Simulation summary

With PBE, we obtain for the (11-20) face of O1 Te2 Y2 (P-6m2, hexagonal) (slab thickness = 6.0 Å) a γ_surf of 0.44 J/m^2.
Calculations on the (11-20) surface of PbSiGe2 (R3m) (4.2 Å film) with PET-MAD-S 1.6 (machine-learned potential) yield a γ_surf of 0.69 J/m^2.
With PBE+D3, we obtain for the (11-20) face of As2 Ca1 Cd2 (P-3m1, trigonal) (slab thickness = 4.5 Å) (remark: doubtful: it includes the strain energy of another functional's geometry) a γ_surf of 0.78 J/m^2.
With PBEsol, we obtain for the (001) face of Bi1 In1 (P4/nmm, tetragonal) (slab thickness = 4.9 Å) a γ_surf of 0.30 J/m^2.
With LDA, we obtain for the (10-11) face of As3 P1 (R-3m, rhombohedral) (slab thickness = 21.7 Å) (remark: doubtful: it includes the strain energy of another functional's geometry) a γ_surf of 0.46 J/m^2.
Calculations on the (110) face of Al1 As1 (slab thickness = 4.1 Å) with PBE+D4 (remark: doubtful: it includes the strain energy of another functional's geometry) yield a γ_surf of 0.80 J/m^2.
Calculations on the (0001) face of hexagonal close-packed La (slab thickness = 6.0 Å) with LDA yield a γ_surf of 0.79 J/m^2.
Calculations on the (010) face of Pd3 Rb2 Se4 (Fddd, orthorhombic) (slab thickness = 5.5 Å) with r2SCAN yield a γ_surf of 0.73 J/m^2.